First-principles data

Within LDA on r2SCAN+rVV10 geometries, a free-standing (101) slab of monoclinic (P21/c) Hf0.5Zr0.5O2 with 3 cation layers (alternating Hf/Zr atomic layers, clean surfaces) (remark: not checked against measurements; the film left that phase as it relaxed, and what it became depends on the search) is found to have a surface excess energy per unit area relative to the parent crystal, averaged over both sides of 1.439 J/m2, a total energy relative to the bulk m-phase (P21/c) of 1232.5 meV per cation and an absolute vacuum-level difference between the two surfaces of 0.05 eV.
an isolated slab with 8 metal-atom layers built from bulk ferroelectric Pca21 HfO2 in the (101) orientation (polar axis along c, 1 O replaced by NH on each surface per 36 Å² cell) was studied in r2SCAN+rVV10 (remark: not checked against measurements; includes the effect of the field from its faces' net charge; it may have no barrier to the lower form; only metastable), where its surface excess energy per unit area, averaged over the top and bottom surfaces and referenced to the crystal and free NH3 and H2O at 0 K equals 2.786 J/m2, its relative energy (references: monoclinic P21/c bulk, free NH3 and free H2O, 0 K) equals 835.9 meV per cation, its E_sub per O replaced by NH (referenced to the clean slab, NH3 consumed, H2O formed, negative if favored) equals 0.945 eV and its E − E_min (E_min: lowest energy found for this film) equals 21 meV per cation.